Computed values

1. hydroxylated monoclinic ZrO2(-111), with 4.5 bridging OH per nm², N atom (bonded to 2 C and Hf; one of 2 alike) of intact adsorbed Hf(NMe2)4, coverage 0.75 per nm²: HSE06 ΔSCF on r2SCAN+rVV10 geometries (remark: not checked against measurements; a bond of the surface opens) core-level N 1s binding-energy shift (relative to N bonded to 2 C and Hf in gaseous Hf(NMe2)4) -0.80 eV
2. Si(100)-(2×1) with every dimer capped by one OH and one H, the OH groups aligned on one side of the row, N atom (in C4H12NSi; bonded to 2 C and Si; accepting an H bond from O) of the adsorbed product of the step O-H* + SiH2(NEt2)2 → O-SiH2(NEt2)* + HNEt2, coverage 0.85 per nm²: HSE06 ΔSCF on r2SCAN+rVV10 geometries (remark: not checked against measurements; the surface is metastable, as it has a lower form; the product may have lower forms) core-level N 1s binding-energy shift (relative to N bonded to 2 C and Si in gaseous SiH2(NEt2)2) -0.08 eV
3. SiO₂(101) (α-cristobalite, single SiOH: 4.9 nm⁻²), N atom (in C8H21HfN2O; bonded to 2 C and Hf; one of 2 alike) of the adsorbed product of the step O-Hf(NEt2)3* + H2O → O-Hf(NEt2)2(OH)* + HNEt2 (earlier: Hf(NEt2)4 binds at O-H and loses NEt2 as HNEt2), coverage 0.61 per nm²: PBEsol ΔSCF on r2SCAN+rVV10 geometries (remark: not checked against measurements; the product may have lower forms) core-level N 1s binding-energy shift (relative to N bonded to 2 C and Hf in gaseous Hf(NEt2)4) 0.02 eV
4. unpassivated germanium (100) in the p(2×2) tilted-dimer structure, N atom (in C6H18N3Sn; bonded to 2 C and Sn) of the adsorbed product of the step Sn(NMe2)4 → Sn(NMe2)3* + NMe2*, coverage 0.78 per nm²: r2SCAN ΔSCF on r2SCAN+rVV10 geometries (remark: not checked against measurements; the product may have lower forms) core-level N 1s binding-energy shift (relative to N bonded to 2 C and Sn in gaseous Sn(NMe2)4) 0.00 eV, initial-state part of the N 1s shift (relative to N bonded to 2 C and Sn in gaseous Sn(NMe2)4) 1.67 eV, final-state (screening) part of the N 1s shift (relative to N bonded to 2 C and Sn in gaseous Sn(NMe2)4) -1.67 eV
5. β-Si₃N₄, Si–Hf defect pair (SiN–HfSi), charge +3, on the N site with 3 Si at 1.73 to 1.74 Å, atom: N with 4 Si at 1.85 to 1.87 Å, 4.5 Å from the defect: HSE06 ΔSCF on r2SCAN geometries (remark: such values missed their lab check) core-level N 1s binding-energy shift (relative to the same site in the perfect crystal) 2.96 eV, core-level N 1s binding-energy shift (relative to the mean over N's sites in the perfect crystal) 3.06 eV
6. hydroxylated wurtzite ZnO(0001), with 5.6 bridging OH per nm², N atom (bonded to H and 2 C, and to Zn of the surface; donating an H bond to O) of intact adsorbed HNMe2, coverage 0.92 per nm²: r2SCAN ΔSCF on r2SCAN+rVV10 geometries (remark: not checked against measurements; the slab has an unscreened polarization field; a bond of the surface opens) core-level N 1s binding-energy shift (relative to N bonded to H and 2 C in gaseous HNMe2) -1.52 eV, initial-state part of the N 1s shift (relative to N bonded to H and 2 C in gaseous HNMe2) 0.39 eV, final-state (screening) part of the N 1s shift (relative to N bonded to H and 2 C in gaseous HNMe2) -1.91 eV
7. Al₀.₂₅Ga₀.₇₅N grown pseudomorphically on GaN(0001), N atom (bonded to 4 Ga at 1.86 to 2.01 Å; 3.2 Å from the defect's centre; 3.5 Å into the GaN from the interface at the N face (000-1) of GaN) at an N vacancy (charge +3; 3.6 Å into the GaN from the interface at the N face (000-1) of GaN) in a stack: HSE06 ΔSCF (remark: atoms' shifts narrowly missed their lab check; one small model of the interface; the alloy is an ordered stand-in) core-level N 1s binding-energy shift (relative to the same atom without the defect) 1.30 eV
8. hexagonal La₂O₃, Zr–N defect pair (ZrLa–NO), charge 0, on the O site with 4 La at 2.37 to 2.45 Å, atom: N with 1 Zr at 1.97 Å and 3 La at 2.39 Å, part of the defect: PBEsol ΔSCF on r2SCAN geometries (remark: such values missed their lab check) core-level N 1s binding-energy shift (relative to N on O's site at charge -1) 0.78 eV
9. Al₂O₃/GaN(0001) interface, N atom (bonded to 1 N at 1.26 Å and 2 Ga at 2.02 to 2.08 Å; 1.6 Å from the defect's centre; 5.7 Å into the GaN from the interface at the N face (000-1) of GaN) at a Ga vacancy (charge +3; 4.2 Å into the GaN from the interface at the N face (000-1) of GaN) in a stack: r2SCAN ΔSCF on HSE06 geometries (remark: atoms' shifts narrowly missed their lab check; one small model of the interface; the glass has partly ordered; atoms move off their sites; not converged with the cell's size) core-level N 1s binding-energy shift (relative to the same atom without the defect) 2.50 eV
10. clean Mo(110) surface, N atom (bonded to 2 C and Mo, and to Mo of the surface; one of 2 alike) of intact adsorbed Mo(NtBu)2(NMe2)2, coverage 0.65 per nm²: PBEsol ΔSCF on r2SCAN+rVV10 geometries (remark: not checked against measurements; at best metastable, as a reacted form is lower) core-level N 1s binding-energy shift (relative to N bonded to 2 C and Mo in gaseous Mo(NtBu)2(NMe2)2, after adding the adsorbate-free surface's work function) 0.23 eV
11. monoclinic HfO₂(010) sandwiched between TiN(001) electrodes, N atom (bonded to 5 Ti at 2.10 to 2.18 Å and 1 Hf at 2.17 Å; 3.0 Å from the defect's centre; in the electrode's outer plane) at an N vacancy (in the electrode's outer plane) in a stack: r2SCAN ΔSCF (remark: atoms' shifts narrowly missed their lab check; one small model of the interface; the stack has a lower, rebuilt form) core-level N 1s binding-energy shift (relative to the same atom without the defect) 0.20 eV
12. OH-terminated m-HfO₂(1̄11) (terminal OH: 2.3 nm⁻², bridging OH: 2.3 nm⁻²), N atom (bonded to 2 C and Si, and to Hf of the surface) of intact adsorbed SiH3(NMe2), coverage 0.76 per nm²: r2SCAN ΔSCF on r2SCAN+rVV10 geometries (remark: not checked against measurements) core-level N 1s binding-energy shift (relative to N bonded to 2 C and Si in gaseous SiH3(NMe2)) -1.07 eV, initial-state part of the N 1s shift (relative to N bonded to 2 C and Si in gaseous SiH3(NMe2)) 0.52 eV, final-state (screening) part of the N 1s shift (relative to N bonded to 2 C and Si in gaseous SiH3(NMe2)) -1.59 eV